Calculated properties

1. hexagonal SrLa4Si3O13 [No. 173]: r2SCAN shear modulus 57 GPa, Young's modulus 147 GPa
2. Cu3Mn(IO3)6 [P-1]: r2SCAN shear modulus 21 GPa, Young's modulus 51 GPa
3. Pt6ZnIn [P4/mmm]: r2SCAN shear modulus 70 GPa, Young's modulus 191 GPa
4. monoclinic Y2Zr3Si4 [No. 14]: r²SCAN+rVV10 shear modulus 77 GPa, Young's modulus 190 GPa
5. orthorhombic SmNiZn2 [No. 63]: r2SCAN shear modulus 33 GPa, Young's modulus 88 GPa
6. spinel Zn2SnO4 [No. 227]: r2SCAN shear modulus 54 GPa, Young's modulus 146 GPa
7. monoclinic CaLa3Fe4O12 [No. 6]: r2SCAN shear modulus 78 GPa, Young's modulus 204 GPa
8. hexagonal ScPtIn [No. 189]: r2SCAN shear modulus 41 GPa, Young's modulus 110 GPa
9. Sr3GeO [Pnma]: r²SCAN+rVV10 shear modulus 37 GPa, Young's modulus 89 GPa
10. triclinic VS2I2 [No. 2]: r2SCAN shear modulus 8 GPa, Young's modulus 20 GPa
11. HfCd7In16Ge8As32 [I-42m]: r²SCAN+rVV10 shear modulus 26 GPa, Young's modulus 68 GPa
12. cubic PtSbTe [No. 198]: r2SCAN shear modulus 44 GPa, Young's modulus 114 GPa
13. cubic Lu3InO [No. 221]: r2SCAN shear modulus 47 GPa, Young's modulus 121 GPa
14. monoclinic Pd2SnAs [No. 14]: r2SCAN shear modulus 26 GPa, Young's modulus 73 GPa
15. spinel CdIn2S4: r²SCAN+rVV10 shear modulus 24 GPa, Young's modulus 65 GPa
16. trigonal CoCu3Al6 [No. 156]: r2SCAN shear modulus 90 GPa, Young's modulus 218 GPa
17. Chevrel phase ErMo6S8: r2SCAN shear modulus 47 GPa, Young's modulus 122 GPa
18. orthorhombic Pt2Al [No. 62]: r2SCAN shear modulus 65 GPa, Young's modulus 178 GPa
19. tetragonal CaRh4Ge6 [No. 121]: r2SCAN shear modulus 64 GPa, Young's modulus 166 GPa
20. rhombohedral Pt4Ag [No. 166]: r2SCAN shear modulus 55 GPa, Young's modulus 152 GPa
21. Cu4Ag3 [I4/mmm]: r2SCAN shear modulus 33 GPa, Young's modulus 92 GPa
22. Sc4Se3S [Cmmm]: r2SCAN shear modulus 47 GPa, Young's modulus 121 GPa
23. orthorhombic GdAuZn2 [No. 63]: r2SCAN shear modulus 31 GPa, Young's modulus 85 GPa
24. monoclinic LiLa(CN2)2 [No. 11]: r²SCAN+rVV10 shear modulus 27 GPa, Young's modulus 74 GPa